First-principles data

Compound & Space group & System & Functional & Remark & Total spin-up minus spin-down population of the Cu atoms [electrons] & Total spin-up minus spin-down population of the Hf atoms [electrons] & Total spin-up minus spin-down population of the O atoms [electrons] & Total spin-up minus spin-down population of the Si atoms [electrons] \\
\hline
HfO₄Si & I4₁/amd & Cu dopant on a Hf site (Cu_Hf), net charge +1, spin quantum number 2, approx. C1 local symmetry & PBEsol on HSE06 geometries & a lower, rearranged state exists & 0.94 & -0.02 & 3.08 & -0.01 \\